Formula; System; Method; Atoms-in-molecules (AIM) charge of the reacting F atom at the transition state [e]
Mo(110) (clean surface); "reaction MoF6 → MoF5* + F* at a full inhibitor layer of acetylacetone (enol) (bound by Hacac → C5H7O2* + ½ H2; 3.3 per nm²), 1.54 nm² cell"; r2SCAN+rVV10; -0.78